| Compound | Space group | System | Functional | Lowest zone-centre optic mode frequency (negative when imaginary) [1/cm] |
|---|---|---|---|---|
| C | - | two-dimensional crystal, uniaxially strained in-plane by +2.4%, normal to a shortest lattice vector | LCBOP (force field) | 826.3 |
| In3Bi | Fm-3m | on the lattice of Li3Bi | PBE | 138.2 |
| ScCu2 | I4/mmm | (001) biaxial strain, ε∥ = +1.6%, ε⊥ = 0 | PET-MAD-S 1.6 (machine-learned potential) | 146.0 |
| Zr3CN2 | C2/m | - | PET-OMAD-S (machine-learned potential) | 163.3 |
| GaBPSb | P3m1 | (10-10)-plane biaxial strain: -1.6% | PET-MAD-S 1.6 (machine-learned potential) | 82.56 |
| B2SbN | P-4m2 | - | PET-OMAD-S (machine-learned potential) | -158.0 |
| Ba2ZrTiO6 | Fm-3m | - | r2SCAN | 120.3 |
| KTiPI | R3m | - | MACE-MPA-0 (machine-learned potential) | 67.93 |
| In2Cd3SnO8 | Cm | - | SevenNet-0 (machine-learned potential) | 47.91 |
| Hf2PtNiGe2 | P-4m2 | (001) biaxial strain, ε∥ = +2%, ε⊥ = 0 | PBE | 98.59 |
| TiSe2 | P42/nmc | at 8 GPa | PET-MAD-S 1.6 (machine-learned potential) | -81.64 |
| Ge3STe2 | I4/mmm | - | MACE-MPA-0 (machine-learned potential) | -137.6 |